Calculated properties

At the a study of an altermagnet's splitting in HSE06 (with r²SCAN+U's k-mesh correction) level, ZnCo₄O₅ (space group I4̄) (remark: from a coarse k-mesh) shows an average altermagnetic spin splitting (HSE06) of 0.022 eV.